Calculated properties

compound  case  method  d(I_ads–Rh_surf), shortest [angstrom]  intra-adsorbate C–H bond length [angstrom]  carbon–carbon bond length in the adsorbate [angstrom]  intra-adsorbate C–I bond length [angstrom]
CH$_{3}$CH$_{2}$I adsorbed on the (111) face of rhodium with an existing adlayer of 1.9 acac/nm²  1.57 nm² cell, acac: acetylacetonate  rev-vdW-DF2  2.62  1.10  1.50  2.24